{"compound": "lautite (CuAsS)", "system": "(001) surface plane, 8.1 Å film", "method": "DFT-LDA", "density of states N(E) averaged over approximately EF ± 0.2 eV [states/eV per atom]": 0.526}
{"compound": "Sn4Cu3Au(10-10) slab", "space_group": "P-3m1, No. 164", "system": "10.8 Å film", "method": "r²SCAN", "remark": "doubtful", "density of states N(E) averaged over approximately EF ± 0.2 eV [states/eV per atom]": 0.444}
{"compound": "Sb2Se3", "space_group": "Pnma", "method": "PBE+D3(BJ)", "remark": "doubtful: the k-points may have missed a band edge, or a crossing of bands", "effective mass of electrons [m_0]": 0.50, "measured": "electron mass 2.2 m_e"}
{"compound": "MoWS2Se2", "space_group": "Pm, No. 6", "system": "2D slab, 3 layers", "method": "DFT-LDA", "CBM depth below vacuum [eV]": 4.36}
{"compound": "AlSc2N3(001) slab", "space_group": "Immm, No. 71", "system": "4.6 Å film", "method": "PET-OMat-S+D3(BJ) (machine-learned potential)", "surface energy γ [J m-2]": 3.36}
{"compound": "zinc-blende SiGe(110) slab", "system": "3.9 Å film, hydrogen-capped", "method": "GGA-PBEsol", "CBM depth below vacuum [eV]": 2.89}
{"compound": "RhCo", "space_group": "P-6m2", "system": "(11-20) surface, 4.0 Å film", "method": "revPBE", "remark": "doubtful: it includes the strain energy of another functional's geometry", "surface energy γ [J m-2]": 2.34}
{"compound": "CuCl", "space_group": "P42/ncm", "system": "sheet, 1 layer", "method": "HSE", "computed band gap [eV]": 4.10, "measured": "bulk CuCl (sphalerite, F-43m): band gap 3.4 eV (4.2 K, direct)"}
{"compound": "GaAlB4N6", "space_group": "Pm, No. 6", "system": "Si_B center (site 1 of 4), 1 in 8", "method": "r²SCAN", "net spin magnetization integrated over the cell [μB]": 0.999, "largest atomic spin magnetic moment [μB]": 0.077}
{"compound": "Ba2SnPbS4", "space_group": "P21", "method": "GGA-PBEsol", "remark": "doubtful: it includes the strain energy of another functional's geometry", "ΔHf [eV/atom]": -1.33}
{"compound": "SnNiTl2Te4", "space_group": "I-42m, No. 121", "method": "GGA-PBEsol", "a-axis length [Å]": 8.348, "lattice parameter c [Å]": 6.460, "mass density [g/cm3]": 8.089, "average nearest-neighbour interatomic distance [Å]": 2.735, "shortest interatomic distance [Å]": 2.516}
{"compound": "Sc2Te3", "space_group": "R-3m, No. 166", "system": "2D slab, 1 layer", "method": "LAK", "VBM depth below vacuum [eV]": 5.44}
{"compound": "H2CoO2", "space_group": "P-3m1", "system": "sheet, 1 layer", "method": "r2SCAN+rVV10", "spin polarization near the Fermi level [%]": -100, "largest atomic spin magnetic moment [μB]": 2.708}
{"compound": "ScAlO3", "space_group": "R3c", "system": "(11-20) surface, 5.1 Å film", "method": "GGA-PBE", "remark": "doubtful: it includes the strain energy of another functional's geometry", "surface energy γ [J m-2]": 1.33}
{"compound": "MoTiN2", "space_group": "P3m1, No. 156", "method": "r²SCAN", "remark": "doubtful: the average over energy may be far from the value at the Fermi level itself, and can even change the other way", "density of states N(E) averaged over approximately EF ± 0.4 eV [states/eV per atom]": 0.413}
{"compound": "ScCuAsCl", "space_group": "R3m, No. 160", "method": "PBE+D3(BJ)", "a-axis length [Å]": 3.830, "lattice parameter c [Å]": 20.78, "mass density [g/cm3]": 4.130, "average nearest-neighbour interatomic distance [Å]": 2.453, "average layer-to-layer distance [Å]": 6.928}